First-principles data

Nd-doped tetragonal (P42/nmc) ZrO2 with Nd on 6.25% of cation sites and compensating vacancies on 1.56% of O sites, εxx = εyy = -2% referred to the polar phase's (001) plane, this phase's own lowest-energy orientation, one SQS realization, Zr30Nd2O63 by r²SCAN (remark: not checked against measurements) → mean high-frequency relative permittivity 5.02
initially adsorbate-free β-Si3N4(0001) surface in a rearranged configuration, with N atoms replaced at an areal density of 0.7 nm⁻², each by 3 Br, lateral cell area of 1.50 nm² by r2SCAN+rVV10 (remark: a rebuilt layer, which a real surface needn't reach) → mean Bader charge per added bromine atom bonded to 1 Si -0.72 e, d(Br-Si), mean for added Br bonded to 1 Si 2.195 angstrom
wet HF etch of the Si-O bond of SiF3-OAl(OH)3⁻ (Al-silicate cluster), explicit solvation by 3 further H2O, 1 mol dm⁻³ etchant, by an associative mechanism by ωB97M-V/SMD//B3LYP-D4 (remark: this method missed its lab check; the metal has fewer neighbors than in many solids, so may react far more easily than its film; the metal may hold too few waters; forms with a further bridge, which can be much lower, were left out) → gas-phase ΔEel part of the activation Gibbs energy at 25 °C -0.2 kJ mol⁻¹, continuum solvation component of the Gibbs free energy barrier at 25 °C 34.4 kJ mol⁻¹, ZPE contribution to ΔG‡ at 25 °C -1.2 kJ mol⁻¹, ΔH_therm contribution to ΔG‡(25 °C) -0.5 kJ mol⁻¹, activation entropy term −TΔS‡ at 25 °C -0.7 kJ mol⁻¹
Mo_Si in Ti5Si3(0001) (top surface layer, Si/Ti-terminated) by RPBE on rescaled rev-vdW-DF2 geometries (remark: the same calculation in rev-vdW-DF2 missed its lab check on pure metals) → substitution energy of Mo for Si relative to bulk Mo and bulk Si 2.43 eV, solute segregation energy (zero at the corresponding site 5.1 Å deep, negative where this site is more stable) -0.42 eV
Cu diffusion along the coincidence interface of Ru(0001) with Si-terminated 3C-SiC(111), near-coincidence 4:3 cell, rotated through 30°, SiC layer under 1.4% and 1.4% in-plane strain by r²SCAN (remark: this method missed its lab check; an idealized interface; metastable, as the host can rebuild around the defect) → diffusion activation energy along [2-1-10], including any defect formation 3.44 eV, diffusion activation energy along [01-10], including any defect formation 3.44 eV, activation energy difference relative to bulk diffusion, along the easiest direction -1.30 eV, difference between grain-boundary and bulk activation energies plus segregation energy (lowest-barrier direction) -2.04 eV
H:Si0.5Ge0.5(100)-(2×1) with both atoms of every dimer singly H-terminated, Cl atom (in Cl5Si2; bonded to Si; one of 5 alike) of the adsorbed product of the step Si-H* + Si2Cl6 → Si-Si(SiCl3)Cl2* + HCl (SiCl3 = trichlorosilyl), adsorbed at an areal density of 0.82/nm² by r2SCAN ΔSCF on r2SCAN+rVV10 geometries (remark: not checked against measurements; one random arrangement of the alloy; the product may have lower forms) → Cl 2p3/2 core-electron binding energy shift (ΔCEBE) relative to Cl bound to Si in an isolated Si2Cl6 molecule -1.55 eV, initial-state contribution to the Cl 2p3/2 core-level shift relative to Cl bonded to Si in gas-phase Si2Cl6 -0.34 eV, final-state term of ΔBE(Cl 2p3/2) vs. gas-phase Si2Cl6 (reference Cl bonded to Si) -1.21 eV
a single Ni adatom at a B step (with a triangular microfacet) of Zn(0001) by GGA-PBEsol (remark: the same calculation in r2SCAN+rVV10 missed its lab check on barriers; the adatom is metastable, as it's lower once it enters or rearranges the surface) → migration barrier along the step bottom, by hopping 0.194 eV
freestanding (010)-oriented ZrO2 thin film 6 cation layers thick, cut from the ferroelectric orthorhombic Pca2_1 phase, polar c axis, 1 × (3 O → 2 N) per 27 Å² cell on each surface by one-shot HSE06 on r2SCAN+rVV10 orbitals and geometries (remark: not checked against measurements; the bare film is only metastable) → ΔE per 3 O → 2 N substitution (vs. bare film, NH3 in, H2O out, negative if favorable) 4.477 eV, IP − IP_bare (each from the bulk valence band edge and averaged over both faces) -1.63 eV